We ran HSE on Al4As2O9 (space group Pbam) and found that its calculated minimum vertical gap between the valence and conduction bands is 5.30 eV.
When Sr3CrN4 (space group Pbca) is calculated with the study of doping limits (r2SCAN, against HSE06's band edges), the n-type pinning energy below the CBM is -0.73 eV, the p-type Fermi-level pinning energy above the valence-band maximum is 0.74 eV and the lower of the n-type and p-type doping limits is -0.73 eV.
When monoclinic NiFeV₄O₁₂ (space group C2) is calculated with r²SCAN, the G is 34 GPa and the Young's modulus is 89 GPa.
When trigonal BiGeTe₃ (space group P-31m) is calculated with HSE, the calculated electronic band gap is 0.98 eV.
When rhombohedral HgCd₂O₃ (space group R-3m) is calculated with r2SCANh, the calculated electronic band gap is 1.20 eV.
When cubic Hf₂TcIr (space group Fm-3m) is calculated with r²SCAN, the specific surface energy of the easiest face in its most favourable termination is 2.23 J m-2 and the work function Φ for the most stable facet and termination is 4.45 eV.
When a trigonal Cu₂InGaO₄(10-10) slab (space group P-3m1) is calculated with r²SCAN, the ionization potential is 5.00 eV.
When zinc-blende aluminum antimonide is calculated with DD-RSH-CAM with spin-orbit coupling, the calculated electronic band gap is 1.59 eV. Measurements on it find a band gap of 1.6 eV (300 K).